{"formula": "hydroxylated wurtzite ZnO(0001) with a bridging OH density of 5.6 × 10¹⁴ cm⁻²", "case": "surface Zn atom (bonded to 4 O; 1.3 Å below the adsorbate-free surface's top heavy atom; one of 3 alike) beside intact adsorbed Hf(NMe2)4, coverage 0.92 per nm²", "xc": "r2SCAN+rVV10", "remark": "the slab has an unscreened polarization field; a bond of the surface opens", "min. Zn-O bond distance [angstrom]": 1.96, "largest bond length d(Zn–O) [angstrom]": 2.06}